P21/c monoclinic Hf0.5Zr0.5O2 with 3.12% Al and 3.12% Gd cation-site substitution and 1.56% compensating O-site vacancies, fully relaxed Hf15Zr15AlGdO63 supercell, one special quasi-random structure | DFT (LDA) (remark: not checked against measurements) | average ion-clamped dielectric constant ε∞: 5.06
Hf0.5Zr0.5O2:(La,Mo) in the polar Pca2₁ phase, on 12.5% and 6.25% of cation sites respectively, fully relaxed Hf13Zr13La4Mo2O64 supercell, one special quasi-random structure | DFT (LDA) (remark: not checked against measurements) | average ion-clamped dielectric constant ε∞: 5.52
ZrO2 (polar orthorhombic Pca2₁) doped with Tm on 6.25% of the cation sublattice and charge-balanced by vacancies on 1.56% of O sites, fully relaxed Zr30Tm2O63 supercell, one special quasi-random structure | r2SCAN+rVV10 (remark: not checked against measurements) | average ion-clamped dielectric constant ε∞: 4.97
ZrO2 in the tetragonal P42/nmc phase with 9.38% lanthanum and 9.38% vanadium substitution on the cation sublattice, fully relaxed Zr26La3V3O64 supercell, one special quasi-random structure | r2SCAN+rVV10 (remark: not checked against measurements; the tetragonal cell is distorted, and is tetragonal only on average) | average ion-clamped dielectric constant ε∞: 5.17
Pca2_1 HfO2:(Al,Gd) with 6.25% Al and 6.25% Gd on the cation sublattice and 3.12% charge-compensating V_O on the O sublattice, fully relaxed Hf28Al2Gd2O62 supercell, one special quasi-random structure | DFT (r2SCAN) (remark: not checked against measurements; the polar phase is strongly distorted; the cell is held, and may deform if free) | average ion-clamped dielectric constant ε∞: 4.55
tetragonal P42/nmc Hf0.5Zr0.5O2 with Al substituting 6.25% of the cation sites and H substituting 3.12% of the anion sites, fully relaxed Hf15Zr15Al2O62H2 supercell, one special quasi-random structure | r2SCAN+rVV10 (remark: not checked against measurements; the tetragonal cell is distorted, and is tetragonal only on average; the cell is held, and may deform if free) | average ion-clamped dielectric constant ε∞: 4.82
HfO2 in the tetragonal P42/nmc phase with 3.12% strontium and 6.25% tantalum substitution on the cation sublattice, fully relaxed Hf29Ta2SrO64 supercell, one special quasi-random structure | hybrid DFT (HSE06) (remark: not checked against measurements; the tetragonal cell is distorted, and is tetragonal only on average) | average ion-clamped dielectric constant ε∞: 4.47
polar orthorhombic (Pca21) Hf0.5Zr0.5O2 with Ag on 6.25% of the cation sites and compensating vacancies on 4.69% of the O sites, stress-free, one quasi-random Hf15Zr15Ag2O61 cell | r2SCAN+rVV10 (remark: not checked against measurements) | average ion-clamped dielectric constant ε∞: 4.88